Crystal, Symmetry, Theory, Volume [Å³ per atom]
Al1 Cd1 Sb1 Te1, "Cc, No. 9", HSEsol, 31